Simulation summary

Zn3MgS3Se(11-20) surface in P3m1, 5.8 Å film by MS1 (remark: doubtful: it includes the strain energy of another functional's geometry) → E_surf 0.47 J/m^2